Computed values

[DFT (PBEsol)] K4HI3 in Pm-3m (remark: doubtful: the cell and its end members may not have kept one structure): energy of mixing from KI and KH in the Fm-3m structure = 71.84 meV/atom